First-principles data

Within DFT-PBEsol, WMo2 (Fmmm) is found to have a cell volume per atom of 15 Å³ per atom.